DFT results

When SiH4 on an initially clean (100) surface of Si0.5Ge0.5 with tilted (buckled) dimers in a p(2×2) arrangement (coverage 0.82 per nm², intact) is calculated with r²SCAN+rVV10 (remark: one random arrangement of the alloy), the shortest H(adsorbate)-Si(surface) bond length is 1.81 angstrom and the largest Si-H bond length change, adsorbed minus free molecule is 0.081 angstrom. We ran rev-vdW-DF2 on the Cl-precovered (3.2 atoms/nm²) Si termination of tetragonal MoSi2(112) with one H adatom added (1.24 nm² cell) and found that its shortest adsorbate-to-substrate H–Si bond distance is 1.51 angstrom.